r2SCAN gives Si(i) in zinc-blende aluminum monophosphide (space group F-43m) (charge state +2) a d(Si–Al) for the 4 closest Al atoms of 2.58 Å and a d(Si–P) for the 6 closest P atoms of 2.71 Å.